Simulation summary

amorphous In-Ga oxide (In:Ga = 1:5), O atom (bonded to 1 In and 2 Ga; 3.19 Å from the defect) at an O vacancy (charge 0; the missing O was bonded to 1 In and 2 Ga; nearest metals Ga at 1.6 Å, Ga at 2.1 Å, In at 2.2 Å, Ga at 3.0 Å and Ga at 3.3 Å) / r2SCAN (remark: such values missed their lab check; a learned potential made the glass) / ¹⁷O QCC (C_Q): 4.24 MHz / electric-field-gradient (EFG) asymmetry η: 0.26
a-In–Ga–Zn–O with cation ratio In:Ga:Zn = 1:3:2, O atom (of a hydroxyl; neighbours Ga at 1.96 Å (which has 3 O), Zn at 2.01 Å (5 O), Zn at 2.20 Å (4 O); H at 1.000 Å; 1.0 Å from the defect) at an O vacancy holding two H (charge +2; as one H on metal and a hydroxyl; the missing O was bonded to 2 Ga and 2 Zn; nearest metals Zn at 1.5 Å, Ga at 1.9 Å, Zn at 2.2 Å, Ga at 2.3 Å and Ga at 3.3 Å) / LAK on r2SCAN geometries (remark: such values missed their lab check; a learned potential made the glass) / ¹⁷O QCC (C_Q): -3.80 MHz / electric-field-gradient (EFG) asymmetry η: 0.70
amorphous In-Ga-O with In:Ga = 2:1, O atom (bonded to 2 In and 1 Ga at 1.83 to 2.13 Å), non-defective cell, melt-quench realization 6 / LAK on r2SCAN geometries (remark: such values missed their lab check; a learned potential made the glass) / ¹⁷O QCC (C_Q): 4.43 MHz
amorphous Ga2O3, O atom (bonded to 3 Ga at 1.86 to 1.88 Å), defect-free, quenched sample 6 / LAK on r2SCAN geometries (remark: such values missed their lab check; a learned potential made the glass) / ¹⁷O QCC (C_Q): 6.41 MHz
amorphous In-Zn-O with In:Zn = 2:1, O atom (bonded to 2 In and 2 Zn at 1.96 to 2.27 Å), non-defective cell, melt-quench realization 5 / LAK on r2SCAN geometries (remark: such values missed their lab check; a learned potential made the glass) / ¹⁷O QCC (C_Q): -1.80 MHz
amorphous In-Ga-O with In:Ga = 1:1, O atom (bonded to 2 In and 1 Ga; 3.10 Å from the defect) at an O vacancy (charge +2; the missing O was bonded to 3 Ga; nearest metals Ga at 2.0 Å, Ga at 2.2 Å, Ga at 2.3 Å, Ga at 3.2 Å and In at 3.5 Å) / r2SCAN (remark: such values missed their lab check; a learned potential made the glass) / ¹⁷O QCC (C_Q): 6.45 MHz / electric-field-gradient (EFG) asymmetry η: 0.31
a-In–Ga–Zn–O with cation ratio In:Ga:Zn = 1:3:6, O atom (bonded to 1 In, 1 Ga and 2 Zn; to 1 In, 2 Ga and 1 Zn without the defect; 3.92 Å from the defect) at interstitial H (charge +1; as a hydroxyl; nearest metals Zn at 2.4 Å, Zn at 2.4 Å, Zn at 2.5 Å, In at 2.8 Å and Ga at 2.8 Å) / HSE06 on r2SCAN geometries (remark: such values missed their lab check; a learned potential made the glass; includes a lasting rearrangement of the glass) / ¹⁷O QCC (C_Q): -1.99 MHz
amorphous Ga-Zn-O with Ga:Zn = 2:1, O atom (bonded to 3 Ga and 1 Zn; 2.90 Å from the defect) at an O vacancy holding two H (charge +2; as one H on metal and a hydroxyl; the missing O was bonded to 2 Ga and 1 Zn; nearest metals Ga at 1.7 Å, Zn at 2.0 Å, Ga at 2.5 Å, Zn at 2.9 Å and Ga at 3.1 Å) / r2SCAN (remark: such values missed their lab check; a learned potential made the glass; includes a lasting rearrangement of the glass) / ¹⁷O QCC (C_Q): -3.62 MHz / electric-field-gradient (EFG) asymmetry η: 0.75
amorphous Ga-Zn-O with Ga:Zn = 5:1, O atom (bonded to 2 Ga; 2.71 Å from the defect) at an O vacancy (charge 0; the missing O was bonded to 3 Ga; nearest metals Ga at 1.4 Å, Ga at 1.6 Å, Ga at 2.0 Å, Ga at 2.8 Å and Zn at 3.1 Å) / LAK on r2SCAN geometries (remark: such values missed their lab check; a learned potential made the glass; the sign means little, as η is near 1) / ¹⁷O QCC (C_Q): -3.96 MHz
a-In–Ga–Zn–O with cation ratio In:Ga:Zn = 1:4:1, O atom (bonded to 2 Ga and 1 Zn; 3.23 Å from the defect) at an O vacancy (charge +2; the missing O was bonded to 2 Ga and 1 Zn; nearest metals Ga at 2.3 Å, Zn at 2.4 Å, Ga at 2.6 Å, Ga at 3.5 Å and Ga at 3.6 Å) / LAK on r2SCAN geometries (remark: such values missed their lab check; a learned potential made the glass) / ¹⁷O QCC (C_Q): 5.48 MHz
a-In–Ga–Zn–O with cation ratio In:Ga:Zn = 2:1:3, O atom (neighbours Zn at 1.98 Å (which has 4 O), In at 2.05 Å (4 O), In at 2.22 Å (6 O); 2.28 Å from the defect) at an O vacancy (charge +2; the missing O was bonded to 3 In and 1 Zn; nearest metals Zn at 2.1 Å, In at 2.2 Å, In at 2.4 Å, In at 2.6 Å and In at 3.5 Å) / LAK on r2SCAN geometries (remark: such values missed their lab check; a learned potential made the glass; includes a lasting rearrangement of the glass) / ¹⁷O QCC (C_Q): 2.96 MHz / electric-field-gradient (EFG) asymmetry η: 0.42
amorphous Ga-Zn-O with Ga:Zn = 1:2, O atom (neighbours Ga at 1.87 Å (which has 4 O), Ga at 1.95 Å (4 O), Zn at 2.07 Å (4 O), Zn at 2.16 Å (4 O); 2.89 Å from the defect) at an O vacancy (charge +2; the missing O was bonded to 3 Zn; nearest metals Zn at 2.1 Å, Zn at 2.7 Å, Zn at 2.7 Å, Ga at 3.2 Å and Zn at 3.3 Å) / LAK on r2SCAN geometries (remark: such values missed their lab check; a learned potential made the glass; includes a lasting rearrangement of the glass) / ¹⁷O QCC (C_Q): 2.66 MHz / electric-field-gradient (EFG) asymmetry η: 0.87
non-crystalline InGaZnO4 formed by cooling at 3 kelvin per picosecond, O atom (bonded to 1 In, 1 Ga and 2 Zn; 2.86 Å from the defect) at an O vacancy (charge +2; the missing O was bonded to 3 Ga; nearest metals Ga at 1.6 Å, Ga at 2.1 Å, Ga at 2.7 Å, Ga at 2.7 Å and In at 3.2 Å) / HSE06 on r2SCAN geometries (remark: such values missed their lab check; a learned potential made the glass; includes a lasting rearrangement of the glass) / ¹⁷O QCC (C_Q): -2.61 MHz
a-In–Ga–Zn–O with cation ratio In:Ga:Zn = 3:1:1, O atom (bonded to 2 In, 1 Ga and 1 Zn at 1.85 to 2.25 Å), non-defective cell, melt-quench realization 8 / LAK on r2SCAN geometries (remark: such values missed their lab check; a learned potential made the glass) / ¹⁷O QCC (C_Q): 2.48 MHz
amorphous In-Zn-O with In:Zn = 5:1, O atom (bonded to 4 In; 2.50 Å from the defect) at an O vacancy (charge +2; the missing O was bonded to 4 In; nearest metals In at 2.0 Å, In at 2.5 Å, In at 2.9 Å, In at 3.0 Å and Zn at 3.2 Å) / HSE06 on r2SCAN geometries (remark: such values missed their lab check; a learned potential made the glass; includes a lasting rearrangement of the glass) / ¹⁷O QCC (C_Q): 1.72 MHz
amorphous In-Zn oxide (In:Zn = 1:2), O atom (bonded to 1 In and 3 Zn; 3.66 Å from the defect) at an O vacancy (charge +2; the missing O was bonded to 2 In and 2 Zn; nearest metals Zn at 2.2 Å, In at 2.5 Å, Zn at 2.6 Å, In at 2.6 Å and Zn at 3.3 Å) / HSE06 on r2SCAN geometries (remark: such values missed their lab check; a learned potential made the glass) / ¹⁷O QCC (C_Q): 2.09 MHz